First-principles data

When W2MoS6 (space group P3m1, trigonal) is calculated with HSE06 with spin–orbit coupling, the Seebeck coefficient α at 900 K without doping is -120 μV K⁻¹.
When mobile holes (h⁺) in Ca2NF (space group Fd-3m, cubic) is calculated with HSE06 with spin–orbit coupling (remark: The holes are so heavy that they may hop rather than move in bands, which the calculation assumes), the S at carrier concentration 1e+18 cm⁻³ and T = 300 K is 844 μV K⁻¹, the S at carrier concentration 1e+19 cm⁻³ and T = 300 K is 646 μV K⁻¹, the S at carrier concentration 1e+20 cm⁻³ and T = 300 K is 448 μV K⁻¹ and the S at carrier concentration 1e+21 cm⁻³ and T = 300 K is 254 μV K⁻¹.
When HoAsS (space group Pnma, orthorhombic) (at 600 K) is calculated with r2SCAN (remark: metallic, and in good metals electrons carry most of the heat; the lattice part leaves out scattering by electrons, so may be too high), the phonon thermal conductivity (κph) is 4.1 W/mK, the phonon thermal conductivity of the isotopically pure crystal is 4.1 W/mK, the κph with boundary scattering for 100 nm grains is 3.4 W/mK, the thermal diffusivity of the lattice is 2.0 mm²/s, the CV is 2.00 MJ/(m³ K) and the heat-capacity-weighted phonon–phonon linewidth in per cent of frequency is 1.7.
We ran r2SCAN on the Sr 3d level in Sr3Cu3(PO4)4 (space group P21/c, monoclinic) (reference: strontium, in space group 225) and found that its binding energy relative to the valence band maximum is 132.15 eV, its core-level binding energy shift is -2.05 eV, its initial-state term of the binding energy shift ΔEB is -4.18 eV and its core-hole screening contribution to the binding energy shift is 2.13 eV.
When TaW (space group P21/m, monoclinic) is calculated with r2SCAN, the phonon energy at 50% accumulation of the 77 K electrical resistivity is 18 meV.
We ran r2SCAN on Cu3NbSeS3 (space group R3m) (at 300 K) and found that its lattice thermal conductivity along the a axis is 4.5 W/mK, its lattice thermal conductivity κl in the b direction is 4.5 W/mK and its c-axis lattice thermal conductivity is 5.1 W/mK.
When SrCaSn2O6 (space group Pmn21, orthorhombic) (at 300 K) is calculated with r2SCAN, the median mean free path of heat carriers is 37 nm, the median group velocity vg of the heat carriers is 3.4 km s⁻¹ and the κ-weighted median phonon relaxation time is 11 ps.
We ran r²SCAN+rVV10 on 3R-MoSeS (space group R3m, rhombohedral) and found that its square root of the c-axis mean-square displacement (MSD) of Mo at 298 K is 0.079 Å, its rms displacement of Mo perpendicular to c at 298 K is 0.060 Å, its square root of the c-axis mean-square displacement (MSD) of Se at 298 K is 0.082 Å, its rms displacement of Se perpendicular to c at 298 K is 0.072 Å, its square root of the c-axis mean-square displacement (MSD) of S at 298 K is 0.083 Å and its rms displacement of S perpendicular to c at 298 K is 0.074 Å.
When Cs6InAs3 (space group P21/m) is calculated with r²SCAN and r²SCAN+rVV10, the ωLO,max is 224 1/cm.
When conduction electrons in Sr(BF4)2 (space group P-3m1, trigonal) is calculated with r²SCAN with spin–orbit coupling, the S at carrier concentration 1e+18 cm⁻³ and T = 300 K is -451 μV K⁻¹, the S at carrier concentration 1e+19 cm⁻³ and T = 300 K is -257 μV K⁻¹, the S at carrier concentration 1e+20 cm⁻³ and T = 300 K is -96 μV K⁻¹ and the S at carrier concentration 1e+21 cm⁻³ and T = 300 K is -24 μV K⁻¹.
When electrons in AgIn2AsTe2 (space group I-4m2) is calculated with r²SCAN with spin–orbit coupling (remark: The undoped crystal's own electrons and holes change the coefficient by 10 μV/K or more up to 10¹⁸ per cm³ at 600 K and up to 10¹⁹ at 900 K, and the second set's often at heavier doping and lower temperature too. Those values hang on the gap, and on giving electrons and holes the same relaxation time. r2SCAN usually makes a gap too narrow. HSE06 gives these bands a gap of 0.34 eV), the (S²σ/τ)_max at T = 300 K is 0.52 ×10¹⁰ W/(m K² s), the (S²σ/τ)_max at T = 600 K is 2.7 ×10¹⁰ W/(m K² s) and the (S²σ/τ)_max at T = 900 K is 10 ×10¹⁰ W/(m K² s).
We ran r2SCAN on La3LuBeS7 (space group P63, hexagonal) (at 600 K) and found that its 50% quantile of the κL-weighted phonon frequency distribution for a 100 nm grain size is 41 1/cm and its 90% quantile of the κL-weighted phonon frequency distribution for a 100 nm grain size is 140 1/cm.
We ran r2SCAN on InBO2 (space group P41, tetragonal) and found that its spontaneous polarization is 12.4 μC/cm², its switching energy barrier ΔE (upper limit) is 34.3 meV/atom, its polar double-well depth (upper bound) is 34.3 meV/atom, its upper limit of the intrinsic coercive field is 45.3 MV/cm and its energy of the nonpolar reference structure relative to the polar phase is 34.3 meV/atom.
When Ca3AsBr3 (space group Pm-3m, cubic) is calculated with r²SCAN+rVV10, the energy above the convex hull is 0.0 meV/atom, the energy of cohesion is 4.07 eV per atom and the density is 3.54 g/cm^3.
When Ga2V2O7 (space group C2/c, monoclinic) (at 600 K) is calculated with r²SCAN+U, the 50% quantile of the κL-weighted phonon frequency distribution for a 100 nm grain size is 75 1/cm and the 90% quantile of the κL-weighted phonon frequency distribution for a 100 nm grain size is 420 1/cm.
When mobile holes (h⁺) in ZnAl2Te3Se (space group P1, triclinic) is calculated with r²SCAN with spin–orbit coupling, the S at carrier concentration 1e+18 cm⁻³ and T = 900 K is 692 μV K⁻¹, the S at carrier concentration 1e+19 cm⁻³ and T = 900 K is 495 μV K⁻¹, the S at carrier concentration 1e+20 cm⁻³ and T = 900 K is 305 μV K⁻¹ and the S at carrier concentration 1e+21 cm⁻³ and T = 900 K is 142 μV K⁻¹.
When Zn2MnPd2O8 (space group C2/m, monoclinic) (at 300 K) is calculated with r2SCAN, the median mean free path of heat carriers is 95 nm, the median group velocity vg of the heat carriers is 3.6 km s⁻¹ and the κ-weighted median phonon relaxation time is 23 ps.
We ran r2SCAN on Al5As3S3 (space group Pmm2, orthorhombic) and found that its ωLO,max is 551 1/cm.
When Sr2FeAsO6 (space group Fm-3m, cubic) is calculated with r²SCAN+U and HSE06, the total (electronic + ionic) dielectric constant is 28.4.
When the Se 3d level in Ge4Te3Se (space group R3m, rhombohedral) (reference: 2H-NbSe2, in space group 194) is calculated with r2SCAN, the binding energy relative to the valence band maximum is 54.27 eV, the core-level binding energy shift is 1.17 eV, the initial-state term of the binding energy shift ΔEB is 1.15 eV and the core-hole screening contribution to the binding energy shift is 0.02 eV.
When Mg2OS (space group Pmmn, orthorhombic) (at 300 K) is calculated with r2SCAN, the lattice thermal conductivity along the a axis is 8.1 W/mK, the lattice thermal conductivity κl in the b direction is 12 W/mK and the c-axis lattice thermal conductivity is 6.3 W/mK.
We ran r²SCAN with spin–orbit coupling on HoMgIn (space group P-62m, hexagonal) (remark: The undoped crystal's own electrons and holes change the coefficient by 10 μV/K or more up to 10²⁰ per cm³ at 300 K, up to 10²¹ at 600 K and up to 10²¹ at 900 K, and the second set's often at heavier doping and lower temperature too. Those values, of which some even have their sign reversed, hang on the overlap, and on giving electrons and holes the same relaxation time. r2SCAN can close a real gap. In the DFT code and without spin-orbit coupling, HSE06 gives these bands no gap) and found that its Seebeck coefficient α at 300 K without doping is -14 μV K⁻¹, its Seebeck coefficient α at 600 K without doping is -26 μV K⁻¹ and its Seebeck coefficient α at 900 K without doping is -28 μV K⁻¹.
We ran r²SCAN with spin–orbit coupling on holes in Y2Cu2O2TeSe (space group P4mm) and found that its highest power factor normalised by the relaxation time at 300 K with a Seebeck coefficient of magnitude no less than 100 microvolts per K is 20 ×10¹⁰ W/(m K² s).
We ran r2SCAN on EuAl2S4 (space group Cccm) (at 300 K) and found that its cubic anharmonic force as a percentage of the harmonic force at classical thermal displacements is 16, its percentage contribution of four-phonon processes to the scattering of heat-carrying phonons is 8 and its percentage of lattice thermal conductivity from wave-like tunnelling is 3.
When MgCrO4 (space group Cmcm, orthorhombic) is calculated with r2SCAN, the rms displacement of Mg along the a axis at 298 K is 0.085 Å, the RMS atomic displacement (Mg, b axis, 298 K) is 0.087 Å, the square root of the c-axis mean-square displacement (MSD) of Mg at 298 K is 0.079 Å, the rms displacement of Cr along the a axis at 298 K is 0.064 Å, the RMS atomic displacement (Cr, b axis, 298 K) is 0.071 Å and the square root of the c-axis mean-square displacement (MSD) of Cr at 298 K is 0.078 Å.
When Ba3Bi2MgO9 (space group P-3m1, trigonal) is calculated with r2SCAN (remark: has imaginary modes), the min. phonon freq. (imag. as negative) is -73 1/cm.
We ran r2SCAN on SrMgH4 (space group Cmc21) (at 300 K) and found that its lattice thermal conductivity along the a axis is 5.2 W/mK, its lattice thermal conductivity κl in the b direction is 2.2 W/mK and its c-axis lattice thermal conductivity is 3.0 W/mK.
We ran HSE06 with spin–orbit coupling on mobile holes (h⁺) in ScZrTaO6 (space group P42nm, tetragonal) and found that its (S²σ/τ)_max at T = 300 K is 5.7 ×10¹⁰ W/(m K² s), its (S²σ/τ)_max at T = 600 K is 15 ×10¹⁰ W/(m K² s) and its (S²σ/τ)_max at T = 900 K is 25 ×10¹⁰ W/(m K² s).
When ScCuSi (space group Pnma, orthorhombic) is calculated with r2SCAN, the plasma frequency ωp is 2.1 eV, the RMS Fermi speed is 0.29 ×10⁶ m/s, the total density of states at EF (spin up + spin down) is 0.30 per eV per atom, the λe-ph is 0.19, the electron-phonon coupling parameter for transport is 0.20 and the median phonon energy weighted by α_tr²F(ω)/ω is 24 meV.
We ran r²SCAN and r²SCAN+rVV10 on Al2TeS2 (space group I41md, tetragonal) and found that its total (electronic + ionic) dielectric constant is 7.5.
When SrN2 (space group I4/mmm, tetragonal) is calculated with r2SCAN, the ∂Pa/∂T at constant strain at 300 K is 3.8 MPa/K, the compressive thermal stress along b per unit temperature rise in a fixed cell at 300 K is 3.8 MPa/K and the thermal pressure coefficient along the c axis at 300 K is 3.3 MPa/K.
We ran r²SCAN with spin–orbit coupling on conduction electrons in Ta2O5 (space group C2/m, monoclinic) and found that its S at carrier concentration 1e+18 cm⁻³ and T = 900 K is -668 μV K⁻¹, its S at carrier concentration 1e+19 cm⁻³ and T = 900 K is -471 μV K⁻¹, its S at carrier concentration 1e+20 cm⁻³ and T = 900 K is -283 μV K⁻¹ and its S at carrier concentration 1e+21 cm⁻³ and T = 900 K is -132 μV K⁻¹.